formula & space group & case & functional & remark & result & measured \\
\hline
TaNb2WS8 & Pmm2 & As substituting for S (next to 1 Nb and 2 Ta), 1 in 16 & HISS+SOC & - & density of states within about 0.4 eV of the Fermi level 0.339 states/eV per atom & - \\
VAu3 & Pm-3m & - & OFR2 & - & calculated band gap 0.00 eV & - \\
CdSe (cadmium selenide) & P4_2/mnm & - & DFT (PBEsol) & - & bulk modulus 48 GPa & CdSe (P63mc): bulk modulus = 53 GPa \\
Mg2RhAu & Fm-3m & (110) surface, 4.5-Å-thick slab & MS1 & - & density of states within about 0.2 eV of the Fermi level 0.336 states/eV per atom & - \\
MgIrCoAl & F-43m & (110) surface, 12.6 Å film & PET-OMat-S (machine-learned potential) & - & surface energy 1.72 J/m² & - \\
RbK5As2 & P3m1 & Cu_i (q = 0), supercell size: 24 atoms, reference: pure elements & PET-OMat-S+D3(BJ) (machine-learned potential) & - & defect formation energy 1.38 eV & - \\
Fe3O4 (iron(II,III) oxide) & Amm2 & Sc_Fe (site 1 of 2), substitution level 1/18 & DFT (PBEsol) & doubtful: the cell isn't fully relaxed & density of states within about 0.4 eV of the Fermi level 0.514 states/eV per atom; spin polarisation near the Fermi level -5.69 %; net spin moment of the cell 5.23 μB; largest spin moment on one atom 3.515 μB & - \\
HfRhCuZn & F-43m & Ti_Hf, substitution level 1/8 & DFT (r2SCAN) & - & substitution energy 0.09 eV & - \\
RuAl8 & I4/mmm & - & PET-OMat-S (machine-learned potential) & - & energy of formation -0.16 eV per atom & - \\
ZnTe (zinc telluride) & - & (110) surface, 4.3-Å-thick slab & optB86b-vdW & - & electron affinity 3.19 eV & ZnTe (cubic, F-43m): electron affinity = 3.5 eV \\
pyrite-type palladium pernitride & - & As_N, substitution level 1/32 & hybrid DFT (HSE06) & doubtful: it includes the strain energy of another functional's geometry & substitution energy -0.07 eV & - \\
CaCdPH & P6_3mc & V_H (q = 0), supercell size: 32 atoms, reference: pure elements & PBEsol+D3 & doubtful: it includes the strain energy of another functional's geometry & defect formation energy 1.09 eV & - \\